DFT results

Compound & Space group & Case & Method & Remark & Shortest H–neighbor distance in the first coordination shell [Å] & Longest H–neighbour distance in the first coordination sphere [Å] \\
\hline
NiN₆H₁₂O₄ & C2/m & - & r²SCAN+rVV10 & - & 1.020 & 1.022 \\
PdN₆H₁₂O₄ & C2/m & - & r²SCAN+rVV10 & - & 1.017 & 1.018 \\
Na2H2OSe & Pm & - & DFT-LDA & - & 0.978 & 1.498 \\
kieserite-type H₂CoSeO₅ & - & - & DFT (PBE) & - & 1.000 & 1.000 \\
monoclinic CsHSO₄ & - & - & DFT (PBEsol) & - & 1.077 & 1.077 \\
monoclinic NaOH & P2₁/m & - & DFT (PBEsol) & - & 0.978 & 0.978 \\
Li₂HOI & Pnma & +5.4% [100]/[010] shear strain & DFT (PBE) & doubtful & 0.981 & 0.981 \\
HInO2 & Pmn21 & -3.6% biaxial strain in the (001) plane & DFT (PBE) & doubtful & 1.062 & 1.062 \\